Calculated properties

Crystal & Space group & System & Method & Surface energy γ [J/m²] \\
\hline
tetragonal Ta$_{3}$Tc(1 0 3) & P4/nmm & - & r2SCAN & 3.03 \\
Ca4Sc2Pb2CO & P4/mmm & (100) surface & r2SCAN & 1.10 \\